Computed values

La2Au4AgGa3 (No. 21), gold-site cobalt (Co(Au)) (site 2 of 3), 1 in 12
functional: r²SCAN+rVV10
substitution energy: 0.8 eV

Sc4CSb2 (No. 139), antimony-site lead (Pb(Sb)), 1 in 10
functional: BEEF-vdW
remark: doubtful: it includes the strain energy of another functional's geometry
substitution energy: 0.9 eV

V9Te8 (No. 1), vanadium-site bismuth (Bi(V)) (site 1 of 9), 1 in 18
functional: LDA
remark: doubtful: it includes the strain energy of another functional's geometry
substitution energy: 9.3 eV

magnesium sesquicarbide (Mg2C3) (No. 58), magnesium-site indium (In(Mg)), 1 in 16
functional: HSE06
substitution energy: 3.3 eV

Zn3Ga2Ge3N8 (No. 35), germanium-site indium (In(Ge)) (site 2 of 2), 1 in 6
functional: HSE06
substitution energy: 2.0 eV

AgHg2InTe4 (No. 121), mercury-site aluminum (Al(Hg)), 1 in 8
functional: HSE06
remark: doubtful
substitution energy: 0.2 eV

HfSTe (P-3m1), Sb substituting for Te, 1 in 8
functional: rVV10
remark: doubtful
substitution energy: 1.3 eV

Cu2ZnGeTe4 (No. 121), copper-site tin (Sn(Cu)), 1 in 8
functional: TM
remark: doubtful: it includes the strain energy of another functional's geometry
substitution energy: 1.4 eV

Rb2NaCuF6 (Fm-3m), Ag substituting for Cu, 1 in 4
functional: PET-OMat-S (machine-learned potential)
substitution energy: 1.8 eV

BeCd3S4 (No. 215), sulfur-site arsenic (As(S)), 1 in 16
functional: GGA-PBEsol
substitution energy: 2.5 eV

Hf2TiNi4Si4 (No. 71), nickel-site silver (Ag(Ni)), 1 in 12
functional: SevenNet-0 (machine-learned potential)
substitution energy: 2.0 eV

MoPt2 (No. 63), molybdenum-site tungsten (W(Mo)), 1 in 12
functional: r²SCAN
substitution energy: 0.1 eV